DFT results

Formula & Symmetry & Functional & Result \\
\hline
CaAs2O6 & P-31m & DFT-HSE06 & volume 11.5 Å3/atom \\
KSi2O3N & P6322 & DFT-r2SCAN & compression modulus 80 GPa \\